DFT results

According to PBEsol+DMFT, GaCuNiRu (F$\bar{4}$3m) has a maximum long-time d-shell magnetic moment in the paramagnetic phase of 0.236 Bohr magnetons, a largest unscreened (instantaneous) d-shell local moment of 1.463 Bohr magnetons and a quasiparticle mass enhancement factor m*/m$_b$ of 1.333.

According to r2SCAN, Al$_2$In$_6$Sb$_5$As$_3$ (Cm) (remark: without LO-TO splitting) has a highest-frequency Γ mode without LO–TO splitting of 333 1/cm.

At the TPSS level, HfMnF$_6$ (Fm$\bar{3}$m) shows a largest local spin magnetic moment μ$_{spin}$ of 4.636 Bohr magnetons.

At the HSE06 level, AgPtLa$_2$ (P4/mmm) (on the lattice of Y2PtAg) shows an average DOS within approximately ±0.2 eV of the Fermi level of 0.843 states/eV per atom and a ⟨v$_F$⟩ of 5.338 10⁵ m/s.

At the PBEsol level, AuCaSrP (F$\bar{4}$3m) shows a ΔE$_f$ of -0.89 eV per atom.

According to HSE06, Na$_2$SiSeO$_6$ (R3) (on the lattice of Na2SiTeO6) has a calculated E$_{gap}$ of 4.06 eV.

At the LDA level, BaMgZrSe4 (P4/nbm) (remark: doubtful: it includes the strain energy of another functional's geometry) shows a ΔE$_f$ of -1.40 eV per atom.

According to PBEsol, CsPN$_2$ (Fd$\bar{3}$m) (remark: without LO-TO splitting) has a highest-frequency Γ mode without LO–TO splitting of 1185 1/cm.

According to LDA, BeGeN2 (I-42d) has a hole conductivity effective mass (directional harmonic mean) of 0.565 m0.

At the HSE06 level, Ti4CAs2N (P-3m1) shows an average DOS within approximately ±0.2 eV of the Fermi level of 0.371 states/eV per atom.

At the PBEsol level, ZrTiPbS2 (Cmcm) shows a calculated E$_{gap}$ of 0.00 eV.

According to PBEsol, Al$_2$PtIr (Pmmm) has a B$_0$ of 224 GPa.